An In atom (bonded to 6 O; to 5 O without the defect; 3.39 Å from the defect) at interstitial H (charge +1; as a hydroxyl; nearest metals Ga at 2.4 Å, Zn at 2.5 Å, Zn at 2.7 Å, Zn at 2.8 Å and Ga at 2.9 Å) in amorphous InGaZnO4 was studied in r2SCAN (remark: such values missed their lab check, which had only other elements; a learned potential made the glass; includes a lasting rearrangement of the glass), where its quadrupole coupling constant C_Q of ¹¹⁵In equals 257 MHz and its η (EFG) equals 0.33.

Within r2SCAN, an In atom (bonded to 6 O; 3.87 Å from the defect) at an O vacancy holding two H (charge 0; as two H on metals; the missing O was bonded to 1 Ga and 3 Zn; nearest metals Ga at 1.8 Å, Zn at 2.0 Å, Zn at 2.2 Å, Zn at 2.2 Å and Ga at 3.0 Å) in amorphous In-Ga-Zn oxide (In:Ga:Zn = 1:3:2) (remark: such values missed their lab check, which had only other elements; a learned potential made the glass; the sign means little, as η is near 1) is found to have a quadrupole coupling constant C_Q of ¹¹⁵In of 178 MHz and a η (EFG) of 0.93.